monoclinic HfO2 in P2_1/c, monoclinic, Ru_i center, charge 0, atom: Hf with 7 O at 2.13 to 2.26 Å and 1 Ru at 2.46 Å, 2.5 Å from the defect by PBEsol ΔSCF on r2SCAN geometries (remark: such values missed their lab check, which had only other elements; the frozen core may make Hf's shifts 10 to 20% too large; less sure, as charge may have moved towards the hole) => ΔEB(Hf 4f) relative to the perfect crystal -0.62 eV
m-HfO2(001) on a-SiO2, Hf atom (bonded to 6 O at 2.04 to 2.29 Å; 2.2 Å from the defect's centre; 1.4 Å into the monoclinic HfO2 from the interface) at an O vacancy (charge +1; spin moment 1 μB; 1.5 Å into the monoclinic HfO2 from the interface) in a stack by PBEsol ΔSCF on HSE06 geometries (remark: atoms' shifts narrowly missed their lab check; one small model of the interface; the mean of any spin-split line; the frozen core made Hf's shifts 21% too large in test molecules) => ΔEB(Hf 4f) relative to the average inside defect-free monoclinic HfO2 0.83 eV
TiN(001)/a-HfO2/TiN(001) stack with 5.2 extra O atoms per nm², Hf atom (bonded to 6 O at 2.05 to 2.19 Å; 3.0 Å from the defect's centre; 2.9 Å into the amorphous HfO2 from the electrode's outer plane) at an N vacancy (in the electrode's outer plane) in a stack by r2SCAN ΔSCF (remark: atoms' shifts narrowly missed their lab check; one small model of the interface; the stack has a lower, rebuilt form; atoms move off their sites; the frozen core made Hf's shifts 21% too large in test molecules) => EB(Hf 4f, with defect) − EB(Hf 4f, same atom without defect) -0.04 eV